Calculated properties

[optB88-vdW//rev-vdW-DF2] RuCp2 adsorbed on Al-terminated RuAl(100) precovered with 22.3 Ru per nm², 1.61 nm² cell (remark: the same calculation in rev-vdW-DF2 missed its lab check on clean surfaces; it may split as it lands; the search may have missed a lower arrangement of the layer): ΔE_ads (negative for stable adsorption) = -5.63 eV
[HSE06 ΔSCF on r2SCAN geometries] a-InGaZnO (In:Ga:Zn = 1:3:2), metal with a share of the trapped electrons at an O vacancy holding one H (charge -1; with two electrons trapped on metals) (remark: not checked against measurements; a learned potential made the glass; some sites may ionize in a larger cell; some sites aren't minima in HSE06; some sites include a lasting rearrangement of the glass; most sites are probably less stable than at charge +1): site-to-site variation (1σ) in the Ga 2p core-level shift across the 14 sites where the atom in question is Ga = 0.35 eV
[a collision-limit estimate on r2SCAN-D4//PBE0-D3(BJ)] gas-phase reaction NH3 → NH2 + H (remark: not checked against measurements): maximum possible log10 k∞ at 200 °C, k∞ in s⁻¹ = -30.7, maximum possible log10 k∞ at 300 °C, k∞ in s⁻¹ = -22.4, maximum possible log10 k∞ at 400 °C, k∞ in s⁻¹ = -16.5
[PBEsol on r2SCAN geometries] cubic ZrN (Fm-3m, #225), Mo substituting for Zr, rich limits set by the pure elements or spontaneous vacancies, ignoring other compounds (remark: not checked against measurements): defect formation energy of dissolved Mo, Zr-rich chemical potentials, bulk Mo reference = 2.73 eV, defect formation energy of dissolved Mo, N-rich chemical potentials, bulk Mo reference = -0.24 eV